First-principles data

[HSE06 ΔSCF on r²SCAN+rVV10 geometries] a-SiO2 with OH coverage of 4.1 nm⁻², Si atom (in C5H13O2Si; bonded to 2 O and C, and to O of the surface) of the adsorbed product of the step O-H* + Si(nPr)(OMe)3 → O-Si(nPr)(OMe)2* + MeOH, 0.69 nm⁻² coverage (remark: not checked against measurements; one small patch, and a learned potential made the glass; the surface is metastable, as it has a lower form; the product may have lower forms): core-level Si 2p3/2 binding-energy shift (relative to Si bonded to 3 O and C in gaseous Si(nPr)(OMe)3) = 0.97 eV
[PBEsol] rutile TiO2, (101) film strained 50% of the way to the lattice of IrO2, space group P21/c, the ideal rutile cell's axes (remark: not checked against measurements): a = 4.614 Å, b lattice parameter = 4.533 Å, cell length c = 2.944 Å, unit-cell volume per formula unit (V/Z) = 30.79 Å3, greatest deviation of any interaxial angle from 90° = 0.3 deg